Calculated properties

[r²SCAN+rVV10] TaAs (001) (I4_1md)/PdS2 (001) (Pbca) interface (remark: this method failed a lab check: work of separation): separation work = 0.768 J/m²
[r²SCAN+rVV10] LiO (0001) (P6_3/mmc)/CaSnO3 (0001) (R-3) interface: separation work = 1.86 J/m², smallest cross-interface atomic separation = 2.15 Å, interface dipole potential step ΔV = 0.166 eV
[r²SCAN+rVV10] Ti (0001)–LiYF4 (112) (scheelite type) interface (remark: this method failed a lab check: a work of adhesion's change between two substrates): ideal work of separation (W_sep) = 1.17 J/m², work of adhesion (limited to the metal's work of cohesion) = 1.17 J/m², Young contact angle θY = 121 degrees
[r²SCAN+rVV10] VN (100) (Fm-3m)/AuSn4 (010) (Ccce) interface: separation work = 0.872 J/m², smallest cross-interface atomic separation = 2.91 Å, ΔΦ (VN relative to AuSn4) = -0.683 eV